Simulation summary

PBEsol run on α-cristobalite SiO2(101) slab bearing 4.9 single silanols (≡Si-OH) per square nanometer of surface, band of the rock of CH3 bonded to C (mixed with the C-C stretch of CH3 bonded to C; rock of CH2 bonded to C and N; the 2nd highest in wavenumber of 7 such; 6 modes per cell) at the reacting site after the step O-H* + Hf(NEt2)4 → O-Hf(NEt2)3* + HNEt2, 1.6 nm² surface cell (remark: such values missed their lab check in r2SCAN+rVV10; the product may have lower forms) finished: harmonic freq. (intensity-weighted avg.) = 1064 1/cm